DFT results

an isolated pair of neutral H and La atoms, lowest electronic state found, relative to the separate atoms by scalar-relativistic CCSD(T) (remark: not checked against measurements) -> interatomic potential at 0.05 Å 10549.4 eV, interatomic potential at 0.07 Å 6580.0 eV, interatomic potential at 0.15 Å 1947.9 eV, interatomic potential at 0.2 Å 1165.8 eV, interatomic potential at 0.25 Å 748.0 eV, interatomic potential at 0.3 Å 501.1 eV
interstitial O at the coincidence interface of Si-terminated CoSi2(111) with two sheets of graphene, one solute atom per 1.10 nm², matched at 3:7 surface cells, rotated by 10.9°, graphene strained by 0.1% and 0.1% by r2SCAN+rVV10 (remark: the same calculation in r2SCAN missed its lab check; an idealized interface, with no sites tried inside the graphene) -> Rice-Wang cohesion enhancement per segregant atom on the graphene fracture face (negative values indicate embrittlement) 3.56 eV, change in the work of separation per area (solute on the graphene fracture surface) 0.52 J/m²